DFT results

When gaseous Si(CH3)2(NH2)(N(CH3)2) is calculated with ωB97X-D3(BJ), the dipole moment is 0.47 D.

When N<sub>2</sub> on N/Rh(111) at an N precoverage of 6.0 atoms/nm² (A = 1.01 nm²) is calculated with rev-vdW-DF2 (remark: the layer has a lower arrangement that the search missed), the net Bader charge on the adsorbate is -0.11 e, the work function change on adsorption is -0.07 eV and the highest harmonic wavenumber of the adsorbate is 2194 cm-1.

When the aqueous reaction in which H<sub>2</sub>O<sub>2</sub> oxidizes GeF<sub>3</sub>-H at its Ge–H bond (with 3 extra water molecules treated explicitly, 1 mol L⁻¹ etchant, oxidation via a multistep mechanism) is calculated with r2SCAN-D4/SMD//B3LYP-D4 (remark: this method missed its lab check; ωB97M-V's barriers for Ge and SiGe are far above those from measured etch rates), the Gibbs energy barrier at 25 °C (largest rise from the reactants or any minimum reached first) is 57.0 kJ/mol and the log10 of the Eyring rate per bond in s⁻¹ (25 °C, 1 mol/L of etchant) is 2.8.

We ran r2SCAN on Ir (fcc) sigma-3 (111)[1-10] symmetric tilt grain boundary containing Ti (one Ir atom replaced by solute per 0.77 nm² of GB, 2.2 Å from the boundary plane) (remark: this method missed its lab check) and found that its segregation energy from a substitutional site in bulk Ir (negative if bound) is -0.14 eV.

We ran transition-state theory on rev-vdW-DF2//r2SCAN+rVV10 on the reaction RuO4 → RuO3* + O* at a full inhibitor layer of aniline (bound by aniline → C6H6N* + ½ H2; 1.9 per nm²) on bare Ru(0001) (1.57 nm² cell, gas at 10 Pa) (remark: not checked against measurements; an upper limit; with estimated vibrations) and found that its log10 of the net rate per site in s⁻¹, ignoring competing reactions (150 °C) is 4.3, its log10 of the net rate per site in s⁻¹, ignoring competing reactions (250 °C) is 4.3 and its log10 of the net rate per site in s⁻¹, ignoring competing reactions (350 °C) is 4.2.

When Y on the Al site at the 180° domain boundary on the (21-30) plane in wurtzite AlN (an IDB* broken by a kink at every 2.5 cells, which steps forward by shifting these kinks along, carrying one defect of charge 0 on every 123 Å² of wall) is calculated with HSE06 on r2SCAN+rVV10 geometries (remark: not checked against measurements), the barrier for the wall to step through the defect (easier direction) is 1.171 eV, the barrier for the wall to step through the defect (harder direction) is 1.199 eV, the highest overall climb for the wall to pass the defect (easier direction) is 1.601 eV, the highest overall climb for the wall to pass the defect (harder direction) is 1.668 eV and the barrier for the same area of wall without the defect is 1.497 eV.

We ran r2SCAN molecular dynamics on a recoiling N atom in Si3N4 (β-Si3N4 structure, off the threefold axes, bonded to 3 Si, 182-atom cell at 0 K, kicked about 3° off the line of one of its bonds, towards that neighbour, 3° from pointing at a bonded neighbour, 90° from the c axis, on a line that passes 0.1 Å from the Si atom 1.7 Å ahead) and found that its farthest excursion of the struck atom (after a recoil of 11.9 eV) is 0.61 Å, its farthest excursion of the struck atom (after a recoil of 14.3 eV) is 0.71 Å, its farthest excursion of the struck atom (after a recoil of 17.2 eV) is 0.82 Å, its farthest excursion of the struck atom (after a recoil of 20.6 eV) is 0.97 Å, its farthest excursion of the struck atom (after a recoil of 24.8 eV) is 1.12 Å and its farthest excursion of the struck atom (after a recoil of 29.7 eV) is 1.30 Å.

When the reaction cyclo[CH2CH2CH2CHCH]* → cyclo[CH2CH2CHCHCH]* + H* on Ni/Si-terminated NiSi(111) is calculated with optB88-vdW//rev-vdW-DF2 (remark: the same calculation in rev-vdW-DF2 missed its lab check), the activation barrier from the adsorbed reactant is 1.20 eV and the energy of the transition state relative to the gas-phase reactant is -0.55 eV.

When the dissociative attachment of a free electron to SiHBr<sub>2</sub>I (gas phase, products SiBr<sub>2</sub>I⁻ and H) is calculated with B2GP-PLYP-D3(BJ)//ωB97X-D3(BJ) (remark: not checked against measurements), the thermochemical threshold energy at 0 K is 0.45 eV.

We ran PBEsol on the band of the O-H stretch of OH bonded to Hf and Si (one mode per cell) at the reacting site before the step O-H* + (O)2HfCl2* → (O)3HfCl* + HCl (earlier: HfCl4 binds at O-H and loses Cl as HCl, then the grafted group loses Cl as HCl to another O-H) on amorphous SiO2 with 4.1 OH per nm² (1.5 nm² cell) (remark: such values missed their lab check in r2SCAN+rVV10; one small patch, and a learned potential made the glass) and found that its harmonic wavenumber is 3455 cm-1.

We ran r2SCAN+rVV10 on Pt_5 on TiN(111):NH, with NH in all sites of the next N layer (no reaction with the surface) (remark: this method missed its lab check; a lower flat form between the capping groups may have been missed; a larger cell may hold a lower, longer shape; rests on an intact structure that is metastable against reacting with the surface; an idealized termination) and found that its energy of the heaped or upright form less the flat-lying form is -1.00 eV.

When the aqueous cleavage of the Si-O bond of Si(OH)F2-OSiH3 (a cluster model of SiO2) by HCl (3 further explicit waters, etchant at 1 mol/L, its parts already together, associative path) is calculated with ωB97M-V/SMD//B3LYP-D4 (remark: this method missed its lab check), the Gibbs energy of the reactant complex relative to the separated reactants (25 °C) is 18.2 kJ/mol, the Gibbs energy of the first transition state relative to the separated reactants (Si-Cl forms, 25 °C) is 49.2 kJ/mol, the Gibbs energy of the intermediate relative to the separated reactants (adduct, 25 °C) is 46.7 kJ/mol, the Gibbs energy of the second transition state relative to the separated reactants (Si-O breaks and H transfer, 25 °C) is 82.1 kJ/mol and the Gibbs energy of the product complex relative to the separated reactants (25 °C) is 55.7 kJ/mol.

When Sb_Si at the (114)[1-10] symmetric tilt grain boundary in C11b WSi<sub>2</sub> (one Si atom replaced by solute per 0.82 nm² of GB, 3.1 Å from the boundary plane) is calculated with r2SCAN (remark: not checked against measurements), the segregation energy from a substitutional site in bulk WSi2 (negative if bound) is -0.26 eV.

When a Zn atom (bonded to 4 O at 1.88 to 2.03 Å) in amorphous In-Ga-Zn-O (In:Ga:Zn = 1:3:6) (non-defective cell, melt-quench realization 3) is calculated with r2SCAN with semicore states (remark: such values missed their lab check; a learned potential made the glass), the quadrupole coupling C_Q of ⁶⁷Zn is 24.9 MHz.

We ran transition-state theory on rev-vdW-DF2//r2SCAN+rVV10 on the reaction O-H* + Hf(OtBu)4 → O-Hf(OtBu)3* + tBuOH (Hf(OtBu)4 = tetrakis(tert-butoxo)hafnium) at a full inhibitor layer of (dimethylamino)trimethylsilane (bound by SiMe3(NMe2) + H* → SiC3H9* + C2H7N; 2.5 per nm²) on amorphous HfO<sub>2</sub> with 6.7 OH/nm² (10 Pa gas pressure, 1.19 nm² cell) (remark: not checked against measurements; a surface atom is drawn up, over an unknown barrier; crowded by its periodic images; from a constrained structure, not a true saddle; one patch of a glass that a learned potential made; the top may be a constrained point on the way into the layer; with estimated vibrations) and found that its log10 of the net rate per site in s⁻¹, ignoring competing reactions (150 °C) is -16.0, its log10 of the net rate per site in s⁻¹, ignoring competing reactions (250 °C) is -14.5 and its log10 of the net rate per site in s⁻¹, ignoring competing reactions (350 °C) is -13.5.

We ran HSE06 + one-dimensional multiphonon theory on a vacancy–Mg defect pair (VO–MgZn) in GaInO<sub>4</sub>Zn (#10) (ordered cation arrangement, at the O site with 3 In and 1 Zn nearest neighbours, mean distance 2.12 Å, net magnetization 1 μB in charge state +1 and 0 μB in charge state 0, metastable structure in charge state 0) (remark: one charge is never the lowest (negative U); the pair isn't bound at some charges; such values missed their lab check badly, and real capture can be far faster) and found that its direct multiphonon capture cross-section at 300 K (hole capture at charge 0) is 1.5e-23 cm², its direct multiphonon capture cross-section at 450 K (hole capture at charge 0) is 3.4e-22 cm², its direct multiphonon capture coefficient at 300 K (hole capture at charge 0) is 1.3e-16 cm³/s and its activation energy of the capture cross-section near 300 K (hole capture at charge 0) is 0.18 eV.